DFT results

With r2SCAN+rVV10, we obtain for RbMg<sub>4</sub>Bi<sub>2</sub>Sb (P4/mmm, no. 123) a V<sub>zz</sub> at the Sb nucleus of 0.107 ×10²¹ V/m², an EFG asymmetry (Sb) of 0.00, an abs(C<sub>Q</sub>) for Sb of 1.40 MHz and a Sb NQR frequency ν<sub>NQR</sub> (highest line) of 0.420 MHz.

Calculations on CuCrP<sub>2</sub>S<sub>6</sub> (P2<sub>1</sub>/c, no. 14) with r2SCAN+rVV10 yield a V<sub>zz</sub> at the Cu nucleus of 6.16 ×10²¹ V/m², an EFG asymmetry (Cu) of 0.05, an abs(C<sub>Q</sub>) for Cu of 32.8 MHz, a Cu NQR frequency ν<sub>NQR</sub> (highest line) of 16.4 MHz, a V<sub>zz</sub> at the Cr nucleus of -1.02 ×10²¹ V/m² and an EFG asymmetry (Cr) of 0.92.

With r2SCAN+rVV10, we obtain for Rb<sub>2</sub>ZrAs<sub>2</sub>S<sub>6</sub> (P-3, no. 147) a V<sub>zz</sub> at the S nucleus of 15.1 ×10²¹ V/m², an EFG asymmetry (S) of 0.08, an abs(C<sub>Q</sub>) for S of 25.3 MHz and a S NQR frequency ν<sub>NQR</sub> (highest line) of 12.7 MHz.

With r2SCAN+rVV10, we obtain for GaSnON (Pca2<sub>1</sub>, no. 29) a V<sub>zz</sub> at the Ga nucleus of 5.61 ×10²¹ V/m², an EFG asymmetry (Ga) of 0.35, an abs(C<sub>Q</sub>) for Ga of 23.2 MHz, a Ga NQR frequency ν<sub>NQR</sub> (highest line) of 11.8 MHz, a V<sub>zz</sub> at the Sn nucleus of -27.9 ×10²¹ V/m² and an EFG asymmetry (Sn) of 0.28.

Calculations on LaPtZnAl<sub>2</sub> (P4/nmm, no. 129) with r2SCAN yield a V<sub>zz</sub> at the La nucleus of 9.54 ×10²¹ V/m², an EFG asymmetry (La) of 0.00, an abs(C<sub>Q</sub>) for La of 47.5 MHz, a La NQR frequency ν<sub>NQR</sub> (highest line) of 10.2 MHz, a V<sub>zz</sub> at the Zn nucleus of -4.74 ×10²¹ V/m² and an EFG asymmetry (Zn) of 0.00.

With r2SCAN, we obtain for ordered Ta<sub>0.5</sub>Nb<sub>0.5</sub>Al (P4/mmm, no. 123) a V<sub>zz</sub> at the Ta nucleus of 15.7 ×10²¹ V/m², an EFG asymmetry (Ta) of 0.00, an abs(C<sub>Q</sub>) for Ta of 1207 MHz, a Ta NQR frequency ν<sub>NQR</sub> (highest line) of 259 MHz, a V<sub>zz</sub> at the Nb nucleus of 5.86 ×10²¹ V/m² and an EFG asymmetry (Nb) of 0.00.

Calculations on Pd<sub>3</sub>CuGa<sub>4</sub> (R3, no. 146) with r2SCAN yield a V<sub>zz</sub> at the Pd nucleus of 0.79 ×10²¹ V/m², an EFG asymmetry (Pd) of 0.33, an abs(C<sub>Q</sub>) for Pd of 12.7 MHz, a Pd NQR frequency ν<sub>NQR</sub> (highest line) of 3.72 MHz, a V<sub>zz</sub> at the Cu nucleus of 0.44 ×10²¹ V/m² and an EFG asymmetry (Cu) of 0.00.

Calculations on Y<sub>2</sub>GeAt<sub>2</sub> (R-3m, no. 166) with r2SCAN+rVV10 yield a V<sub>zz</sub> at the Y nucleus of 0.22 ×10²¹ V/m², an EFG asymmetry (Y) of 0.00, a V<sub>zz</sub> at the Ge nucleus of 0.41 ×10²¹ V/m², an EFG asymmetry (Ge) of 0.00, an abs(C<sub>Q</sub>) for Ge of 1.93 MHz and a Ge NQR frequency ν<sub>NQR</sub> (highest line) of 0.322 MHz.